DFT results

According to LDA, Ba₇SrO₈ [P6̄m2, no. 187] (remark: doubtful: it includes the strain energy of another functional's geometry) has an energy of mixing from BaO and SrO in the P63/mmc structure of 12.38 meV/atom.